First-principles data

Within r²SCAN, InLu2 (space group P63/mmc) is found to have a ρ_calc of 9.91 g cm⁻³, an energy relative to competing phases of -10 meV/atom, a cohesion energy of 4.10 eV/atom and a DOS(E_F) of 0.93 per eV per atom.

Within r²SCAN, ZnSc2N (space group P63/mmc) is found to have a ρ_calc of 4.46 g cm⁻³, an energy relative to competing phases of 165 meV/atom, a cohesion energy of 4.71 eV/atom and a DOS(E_F) of 0.60 per eV per atom.

Within r²SCAN, SmIn2Bi (space group P4/mmm) is found to have a ρ_calc of 8.98 g cm⁻³, an energy relative to competing phases of 85 meV/atom and a DOS(E_F) of 0.43 per eV per atom.

Within r²SCAN, CuSc2Si2 (space group P4/mbm) is found to have a ρ_calc of 4.21 g cm⁻³, an energy relative to competing phases of 74 meV/atom, a cohesion energy of 4.94 eV/atom and a DOS(E_F) of 0.51 per eV per atom.

bismuth orthoniobate (BiNbO4) (space group P-1) was studied in r²SCAN, where its ρ_calc equals 7.36 g cm⁻³, its energy relative to competing phases equals 8 meV/atom and its cohesion energy equals 5.64 eV/atom. In the lab, BiNbO4 (phase not stated) shows a density of 7.297 g/cm³ (from XRD lattice parameters).

Y2Te3 (space group Fddd) was studied in r2SCAN+rVV10, where its ρ_calc equals 5.38 g cm⁻³, its energy relative to competing phases equals -86 meV/atom and its cohesion energy equals 4.92 eV/atom.

Within r²SCAN, Al2Ni4Ti3 (space group I4/mmm) is found to have a ρ_calc of 6.11 g cm⁻³, an energy relative to competing phases of 101 meV/atom, a cohesion energy of 4.90 eV/atom and a DOS(E_F) of 0.72 per eV per atom.

Within r2SCAN+rVV10, InYBa2Se5 (space group Cmc21) is found to have a ρ_calc of 5.42 g cm⁻³, an energy relative to competing phases of -9 meV/atom and a cohesion energy of 4.71 eV/atom.